LuAgP$_2$ (space group P4/nmm) (keeping the LuCuP$_2$ lattice) was studied in optB86b-vdW, where its near-Fermi-level density of states (DOS, window half-width ≈ 0.2 eV) equals 0.290 states/eV per atom. Within r²SCAN, YZnGa (space group Imm2) (-3% uniaxial strain along [001], other dimensions held) is found to have a near-Fermi-level density of states (DOS, window half-width ≈ 0.2 eV) of 0.566 states/eV per atom. Within WC, Ta (space group Fm-3m) is found to have a near-Fermi-level density of states (DOS, window half-width ≈ 0.2 eV) of 1.238 states/eV per atom and an average v$_F$ of 5.564 10⁵ m/s. Within LDA, LaAg$_2$GeSb (space group P4/nmm) is found to have a near-Fermi-level density of states (DOS, window half-width ≈ 0.2 eV) of 0.186 states/eV per atom. Co$_3$PtNi$_4$ (space group Cm) was studied in PBEsol, where its near-Fermi-level density of states (DOS, window half-width ≈ 0.2 eV) equals 1.168 states/eV per atom, its spin polarization near the Fermi level equals -70.61 % and its maximum local spin moment equals 1.793 Bohr magnetons. Within r²SCAN, cobalt digermanide (space group C2/m) is found to have a near-Fermi-level density of states (DOS, window half-width ≈ 0.2 eV) of 0.459 states/eV per atom. Within PBEsol, Co$_4$PtRh$_3$ (space group R3m) (under 5 GPa pressure) is found to have a near-Fermi-level density of states (DOS, window half-width ≈ 0.2 eV) of 1.240 states/eV per atom, a spin polarization near the Fermi level of -16.83 % and a maximum local spin moment of 1.783 Bohr magnetons. InB$_3$NP$_3$ (space group Pm) (under 12 GPa pressure) was studied in GFN1-xTB (tight binding), where its near-Fermi-level density of states (DOS, window half-width ≈ 0.2 eV) equals 0.177 states/eV per atom. Sc4GeTe3 (space group Pm-3m) was studied in WC (remark: doubtful), where its near-Fermi-level density of states (DOS, window half-width ≈ 0.2 eV) equals 0.457 states/eV per atom. Mo$_3$Cr$_5$ (space group P4/mmm) was studied in PBEsol+SOC, where its near-Fermi-level density of states (DOS, window half-width ≈ 0.2 eV) equals 0.681 states/eV per atom. MgLa2CoAg (space group P4/mmm) was studied in HSE06, where its near-Fermi-level density of states (DOS, window half-width ≈ 0.2 eV) equals 0.424 states/eV per atom. Within r²SCAN, Co3Au2AgPb2 (space group Amm2) is found to have a near-Fermi-level density of states (DOS, window half-width ≈ 0.2 eV) of 0.587 states/eV per atom, a spin polarization near the Fermi level of -45.22 % and a maximum local spin moment of 2.014 Bohr magnetons. Within v2-sregTM, Pb2CoO2Cl2 (space group I4/mmm) is found to have a near-Fermi-level density of states (DOS, window half-width ≈ 0.2 eV) of 0.150 states/eV per atom, a spin polarization near the Fermi level of -50.44 % and a maximum local spin moment of 2.329 Bohr magnetons. Within HSE06, Au2PbGa2 (space group P63/mmc) (remark: doubtful) is found to have a near-Fermi-level density of states (DOS, window half-width ≈ 0.2 eV) of 0.299 states/eV per atom, a VRH shear modulus G of 19.17 GPa, an E$_{Hill}$ of 52.79 GPa, a Poisson's ratio (Voigt–Reuss–Hill average) of 0.377, a polycrystalline longitudinal sound velocity of 2.928 km/s and a v$_t$ (polycrystal) of 1.302 km/s. Within HSE06, Ir$_2$NiCu$_2$Al$_5$ (space group Cm) ((010) in-plane biaxial strain of +3%, no out-of-plane cell relaxation) is found to have a near-Fermi-level density of states (DOS, window half-width ≈ 0.2 eV) of 0.283 states/eV per atom. Within r²SCAN, FeSnPb (space group Ima2) is found to have a near-Fermi-level density of states (DOS, window half-width ≈ 0.2 eV) of 0.542 states/eV per atom, a spin polarization near the Fermi level of -21.15 % and a maximum local spin moment of 2.554 Bohr magnetons. SrPt2P2 (space group I4/mmm) was studied in WC, where its near-Fermi-level density of states (DOS, window half-width ≈ 0.2 eV) equals 0.388 states/eV per atom. Within vdW-DF-cx, Cu$_2$Al$_3$ (space group P$\bar{3}$m1) (+1.6% uniaxial deformation along [1$\bar{1}$00]) is found to have a near-Fermi-level density of states (DOS, window half-width ≈ 0.2 eV) of 0.289 states/eV per atom, a strain energy of 1.172 meV atom⁻¹ and an applied uniaxial stress (σ > 0 for tension) of 1.416 GPa. Within r²SCAN, Pt2Sn5 (space group R-3m) is found to have a near-Fermi-level density of states (DOS, window half-width ≈ 0.2 eV) of 0.360 states/eV per atom, a VRH shear modulus G of 30.64 GPa, an E$_{Hill}$ of 82.46 GPa, an elastic constant C$_{11}$ of 133.0 GPa, an elastic constant C$_{12}$ of 70.38 GPa and an elastic constant C$_{13}$ of 67.90 GPa. UNI (space group P4/nmm) was studied in rev-vdW-DF2 (remark: doubtful), where its near-Fermi-level density of states (DOS, window half-width ≈ 0.2 eV) equals 1.382 states/eV per atom and its spin polarization near the Fermi level equals 99.93 %. Zr$_5$Si$_2$C$_3$ (space group R$\bar{3}$m) was studied in optB86b-vdW, where its near-Fermi-level density of states (DOS, window half-width ≈ 0.2 eV) equals 0.321 states/eV per atom. CrFe$_2$Pt (space group I$\bar{4}$m2) was studied in LDA (remark: doubtful), where its near-Fermi-level density of states (DOS, window half-width ≈ 0.2 eV) equals 1.034 states/eV per atom, its average v$_F$ equals 2.848 10⁵ m/s, its spin polarization near the Fermi level equals -19.08 %, its maximum local spin moment equals 1.955 Bohr magnetons, its magnetocrystalline anisotropy per atom (positive favours an easy axis over an easy plane) equals -0.327 meV atom⁻¹ and its K$_u$ equals -4.510 MJ/m³. IrIn$_4$ (space group Im$\bar{3}$m) (keeping the FeIn$_4$ lattice) was studied in PBEsol+SOC, where its near-Fermi-level density of states (DOS, window half-width ≈ 0.2 eV) equals 0.725 states/eV per atom. Within PBEsol, Ti5Ni4Al (space group P4/mmm) is found to have a near-Fermi-level density of states (DOS, window half-width ≈ 0.2 eV) of 1.208 states/eV per atom. Within AM05, Al3Cu4 (space group I4/mmm) (+0.5% uniaxial strain along [001]) is found to have a near-Fermi-level density of states (DOS, window half-width ≈ 0.2 eV) of 0.194 states/eV per atom. Ga$_2$GeN (space group P6$_3$/mmc) (under 9 GPa pressure) was studied in LDA (VWN), where its near-Fermi-level density of states (DOS, window half-width ≈ 0.2 eV) equals 0.331 states/eV per atom. Within r²SCAN-L, Ti$_5$In$_3$ (space group Cmmm) is found to have a near-Fermi-level density of states (DOS, window half-width ≈ 0.2 eV) of 1.175 states/eV per atom. Within PBEsol, NbVSi$_3$C$_5$ (space group P3m1) is found to have a near-Fermi-level density of states (DOS, window half-width ≈ 0.2 eV) of 0.351 states/eV per atom. Within HSE06, MgTiPd4 (space group Cmmm) (on the lattice of MgTiAu4) is found to have a near-Fermi-level density of states (DOS, window half-width ≈ 0.2 eV) of 0.440 states/eV per atom. La$_4$Te$_3$ (space group R$\bar{3}$m) was studied in HSE12s, where its near-Fermi-level density of states (DOS, window half-width ≈ 0.2 eV) equals 0.605 states/eV per atom. Co$_7$Ni$_3$ (space group C2/m) was studied in PBEsol, where its near-Fermi-level density of states (DOS, window half-width ≈ 0.2 eV) equals 1.054 states/eV per atom, its spin polarization near the Fermi level equals -70.05 % and its maximum local spin moment equals 1.655 Bohr magnetons. Nb$_2$Mn$_3$Al (space group P4/mmm) (keeping the V$_2$Mn$_3$Al lattice) was studied in r²SCAN, where its near-Fermi-level density of states (DOS, window half-width ≈ 0.2 eV) equals 0.752 states/eV per atom, its spin polarization near the Fermi level equals -12.87 % and its maximum local spin moment equals 2.665 Bohr magnetons.